Simulation summary

hybrid DFT (HSE06) run on cristobalite-like GeSe2 (space group I-42d), Sb on Se's site finished: nearest-neighbour Sb–Ge distance, charge state +1 = 2.68 Å, Δr(Sb) from the lattice site, q = +1 = 0.93 Å, nearest-neighbour Sb–Ge distance, charge state 0 = 2.61 Å, Δr(Sb) from the lattice site, q = 0 = 0.47 Å, nearest-neighbour Sb–Ge distance, charge state -1 = 2.54 Å, Δr(Sb) from the lattice site, q = -1 = 0.37 Å